r2SCAN ΔSCF on r2SCAN+rVV10 geometries predicts that a surface Co atom (bonded to 9 Co, and to Cl of the adsorbate; 0.1 Å above the adsorbate-free surface's top heavy atom; one of 6 alike) beside reacted MoCl5 (split into Cl4Mo (on Co) and Cl (on Co)) on Co(0001) (clean surface) (coverage 1.19 × 10¹⁴ cm⁻²) (remark: its lab check passed, but had no case like this; its calibration, in a metal, may not carry over; other products may be lower; about the mean of a spin-split line) has a core-level Co 2p3/2 binding energy (from the Fermi level, calibrated to one measured line) of 778.22 eV.